DFT-HSE06 run on HfO2 [Pca21], interstitial Al (remark: a lower state may be missing; a further charge may be stable; this method missed its lab check) finished: lowest stable defect charge state = -3 e
ωB97M-V/SMD//B3LYP-D4 run on first transition state in the aqueous oxidation of the Si-C bond of Si(OH)F2-CH2SiH3 (a cluster model of SiC or SiCO) by peracetic acid, 3 further explicit waters, etchant at 1 mol/L, multistep oxidation; at this point: Si-O forms and H transfer finished: Wiberg bond index of the Si–C bond to the leaving group = 0.77, IAO charge on the central Si atom = 1.89 e, q_IAO(leaving C) = -1.13 e, Wiberg bond index (WBI) for the incipient Si–O bond = 0.28
LAK on r²SCAN geometries run on a-In–Ga–Zn–O with cation ratio In:Ga:Zn = 1:2:1, O atom (bonded to 2 Ga and 1 Zn; 3.78 Å from the defect) at interstitial H (charge -1; as a hydroxyl; nearest metals Zn at 2.3 Å, Ga at 2.6 Å, In at 2.7 Å, In at 2.7 Å and In at 2.8 Å) (remark: such values missed their lab check; a learned potential made the glass; metals trap two of the electrons, and in HSE06 such forms are almost never as stable as charge +1; includes a lasting rearrangement of the glass) finished: C_Q(¹⁷O) = 5.79 MHz
r²SCAN on r²SCAN+rVV10 geometries run on bare Si(100) in the p(2×2) buckled-dimer reconstruction, surface Si atom (bonded to 3 Si, and to Cl of the adsorbate; 0.3 Å below the adsorbate-free surface's top heavy atom; one of 3 alike) beside reacted MoCl5 (split into Cl3Mo (on Si) and 2 × Cl (on Si)), at a coverage of 0.85/nm² (remark: other products may be lower) finished: ground-state q_Bader(Si) = 0.70 e, Bader charge on core-ionised Si, counting the hole's positive charge = -0.48 e, peak-to-peak variation of the initial-state silicon 2p3/2 shift among like atoms = 0.22 eV
HSE06 ΔSCF on r²SCAN+rVV10 geometries run on (2×1)-reconstructed Si₀.₅Ge₀.₅(100) with each dimer atom capped by a single Cl, surface Si atom (bonded to 2 Si and Ge, and to O of the adsorbate; 3.5 Å below the adsorbate-free surface's top heavy atom) beside reacted H2O2 (split into 2 × OH (on Si)), at a coverage of 0.82/nm² (remark: one random arrangement of the alloy; other products may be lower) finished: BE(Si 2p3/2) relative to E_vac of the surface prior to adsorption (single-line experimental calibration) = 106.26 eV, ΔEB(Si 2p3/2) relative to the substrate line = 0.83 eV
DFT-r2SCAN run on HfO₂ (polar orthorhombic Pca2₁) doped with Lu on 6.25% of the cation sublattice and charge-balanced by vacancies on 1.56% of O sites, (001) film, equibiaxial strain +2%, one SQS realization, cell contents Hf₃₀Lu₂O₆₃ (remark: not checked against measurements) finished: unit-cell edge length a = 5.360 Å, b-axis lattice constant = 5.141 Å, cell length c = 5.028 Å
binary-encounter-Bethe (BEB) theory on G0W0 levels//ωB97X-D3(BJ) run on gaseous Mo(NtBu)2(NMe2)2, name: bis(tert-butylimido)bis(dimethylamido)molybdenum (remark: not checked against measurements) finished: k_ion (Maxwellian electrons, kBT = 2 eV) = 2e-15 m³/s, k_ion (Maxwellian electrons, kBT = 3 eV) = 1.3e-14 m³/s, k_ion (Maxwellian electrons, kBT = 5 eV) = 7.8e-14 m³/s, k_ion (Maxwellian electrons, kBT = 10 eV) = 3.8e-13 m³/s
r²SCAN+rVV10 run on α-cristobalite SiO2(101) with 4.9 Cl per nm², etch step (*O)SiCl3 + HCl(g) → *OH + SiCl4(g) (HCl breaking the last Si-O back bond; once the site has reacted with 2 HCl), 1.63 nm² cell finished: vibrational zero-point correction to ΔE‡ with respect to the pre-reaction adsorption complex = 0.00 eV, zero-point vibrational energy (ZPVE) contribution to the transition state energy relative to isolated reactants = 0.03 eV, vibrational zero-point correction to ΔE_ads of the unreacted molecule = 0.03 eV, ZPE correction to the reaction energy (separated reactants → separated products) = 0.11 eV
transition-state theory on ωB97M-V//r²SCAN+rVV10 run on β-Si3N4(0001) with 6.0 NH2 and 6.0 NH per nm², reaction Ni(CO)4 → Ni(CO)3* + CO (neutral ligand's displacement), 1.50 nm² cell (remark: not checked against measurements) finished: log₁₀ of the rate of crossing the barrier from the gas, per free site, in s⁻¹, at p = 1 Torr and T = 100 °C = -4.2, log₁₀ of the rate of crossing the barrier from the gas, per free site, in s⁻¹, at p = 1 Torr and T = 200 °C = -2.6, log₁₀ of the rate of crossing the barrier from the gas, per free site, in s⁻¹, at p = 1 Torr and T = 300 °C = -1.6, log₁₀ of the rate of crossing the barrier from the gas, per free site, in s⁻¹, at p = 1 Torr and T = 400 °C = -0.8, log10 of the rate coefficient in s⁻¹ for crossing the barrier out of the adsorbed state at 100 °C = 2.3, log10 of the rate coefficient in s⁻¹ for crossing the barrier out of the adsorbed state at 200 °C = 4.8
PW6B95-D3(BJ)//ωB97X-D3(BJ) run on initial complex formed by ReCl₅ and SiHCl₃ en route to Re(SiCl₃)Cl₄ and HCl via gas-phase silylation, triplet multiplicity (remark: not checked against measurements; strong spin-orbit coupling is left out) finished: H − H(separated reactants) at 298 K = -14.6 kJ mol⁻¹
ωB97X-D3(BJ) run on the product complex of the gas-phase protolysis YCl3 + HI → YCl2I + HCl, singlet finished: entropy with respect to the infinitely separated reactants (298 K, 1 bar) = -124.0 J/(mol K), sum of Hirshfeld charges on the atoms of the first reactant = 0.08 e
harmonic transition-state theory on optB88-vdW//rev-vdW-DF2 run on reaction N2H4* → 2 NH2* on Ru(0001) precovered with 1.3 hfac per nm², 1.59 nm² cell, hfac: hexafluoroacetylacetonate (remark: the same calculation in rev-vdW-DF2 missed its lab check on clean surfaces' barriers) finished: log₁₀ of the forward rate constant kf (s⁻¹) at 200 °C = 8.7, log₁₀ of the forward rate constant kf (s⁻¹) at 300 °C = 9.6, log₁₀ of the forward rate constant kf (s⁻¹) at 400 °C = 10.2, log10(k_rev/s⁻¹) at 300 °C, per site at unit coverages = -0.7
optB88-vdW on rev-vdW-DF2 geometries run on (001) face of bare monoclinic ZrO₂, ordered monolayer of the thiol C4H10S (R-SH → RS* + H*, R = butyl, H* on a surface anion), 3.73 × 10¹⁴ molecules/cm², 1 per cell (remark: this kind of calculation missed its lab check; such changes were mostly too negative; the surface may rebuild to a lower form) finished: ΔΦ (vacuum level shift, no band bending) = -0.44 eV
DFT-HSE06 run on triclinic Ge₄Se₃S [P1̄], Auᵢ defect, ordered alloy, elemental reference states for all atomic chemical potentials (remark: a lower state may be missing; not checked against measurements) finished: E_form (EF at midgap) = 1.27 eV, preferred defect charge q with the electron chemical potential at mid-gap = 1 e, energy of formation for net charge +1 with the electron chemical potential at the VBM = 0.54 eV
DFT-r2SCAN run on a-In–Ga–Zn–O with cation ratio In:Ga:Zn = 1:1:2, In atom (bonded to 6 O; 3.91 Å from the defect) at interstitial H (charge -1; as H on metal; nearest metals Zn at 1.6 Å, In at 1.9 Å, Ga at 2.5 Å, Ga at 3.0 Å and Ga at 3.4 Å) (remark: such values missed their lab check, which had only other elements; a learned potential made the glass; usually not the lowest form at this charge; includes a lasting rearrangement of the glass) finished: ¹¹⁵In quadrupole coupling C_Q (eQV_zz/h) = 130 MHz, asymmetry ηQ of the quadrupole coupling tensor = 0.50
RPBE on r²SCAN geometries run on Nb4N3 [I4/mmm], Pd on N's site, the lowest of the inequivalent sites, rich limits set by the pure elements or spontaneous vacancies, ignoring other compounds (remark: not checked against measurements) finished: dissolution energy of Pd from bulk Pd (Nb-rich) = 4.16 eV, dissolution energy of Pd from bulk Pd (N-rich) = 5.99 eV